DFT results

| Formula | Case | Method | Remark | Isotropic ¹⁷O hyperfine coupling [MHz] | Principal ¹⁷O hyperfine value (smallest in size) [MHz] | Principal ¹⁷O hyperfine value (middle in size) [MHz] | Principal ¹⁷O hyperfine value (largest in size) [MHz] |
|---|---|---|---|---|---|---|---|
| InGaZnO4 (amorphous, quench rate = 3 K/ps) | O atom (neighbours Zn at 1.90 Å (which has 3 O), In at 2.19 Å (5 O), Zn at 2.22 Å (5 O), In at 2.25 Å (6 O); 3.28 Å from the defect) at an O vacancy (charge +1; the missing O was bonded to 2 In, 1 Ga and 1 Zn; nearest metals Zn at 1.8 Å, In at 2.0 Å, Ga at 2.1 Å, In at 3.1 Å and Ga at 3.6 Å) | LAK on r2SCAN geometries | not checked against measurements; a learned potential made the glass; it may ionize in a larger cell; this form is never the stable one in HSE06 | -39.0 | -31.5 | -31.6 | -53.8 |